| Formula | Symmetry | System | Functional | Result |
|---|---|---|---|---|
| CuAl2Se3Br | No. 8 | - | LDA | formation energy -0.8 eV per atom |
| Na2CsNbO4 | No. 121 | under biaxial strain of -1% in the (001) plane | r²SCAN | lowest optical phonon at the zone centre (negative if imaginary) 91.78 cm⁻¹; mean electronic relative permittivity 2.844; long-wavelength refractive index (mean over directions) 1.686; birefringence (extraordinary less ordinary index) 0.014 |
| KCsS | No. 194 | - | PBEsol | mean electron effective mass 0.30 electron masses |
| Cu2HgGeS2Te2 | No. 42 | - | r²SCAN | volume 24 Å³ per atom |